Y<sub>2</sub>FeIrGa<sub>4</sub> in Amm2, (010)-oriented surface, 8.4 Å film / HISS (remark: not the ground state) / net magnetization: 0.4 μB/atom
In<sub>2</sub>Te in Cmcm / r2SCAN+SOC / ΔH<sub>f</sub>: -0.3 eV atom⁻¹ [experimental value: In2Te (phase not stated): formation enthalpy -0.275 eV/atom (298 K)]
Al<sub>2</sub>TeSe in P3m1, Ge<sub>Al</sub> defect (site 2 of 4), 1 in 16 / rev-vdW-DF2 (remark: doubtful: the moment doesn't fit the electron count, so bands are partly filled on this k-mesh) / theoretical E<sub>LUMO</sub> − E<sub>HOMO</sub>: 0.000 eV
ferroelectric LiTaO<sub>3</sub>, Nb<sub>Li</sub> defect, 1 in 8 / vdW-DF2 / net magnetic moment of the simulation cell (spin only): 1.997 μB / maximum local spin moment: 1.027 μB
La<sub>2</sub>ZnCrO<sub>6</sub> in R-3, V<sub>La</sub><sup>0</sup> defect, 40-atom cell, from the pure elements / HSE06 hybrid DFT (remark: doubtful: it includes the strain energy of another functional's geometry) / E<sub>f</sub>: 11.6 eV
Ti<sub>2</sub>Cu<sub>3</sub>Al in P6<sub>3</sub>/mmc, Ga<sub>Al</sub> defect, 1 in 6 / DFT (PBEsol) / average DOS within approximately ±0.4 eV of the Fermi level: 0.899 states/eV per atom / spin polarisation in the vicinity of the Fermi level: 20.13 % / net magnetic moment of the simulation cell (spin only): 15.72 μB / maximum local spin moment: 1.000 μB
Co<sub>3</sub>Ni in Pmmn / DFT-LDA / net magnetization: 1.3 μB/atom
CaCu3S3 in R-3, neutral S interstitial, 28-atom cell / r2SCAN meta-GGA / maximum change in position of a host atom: 0.579 Å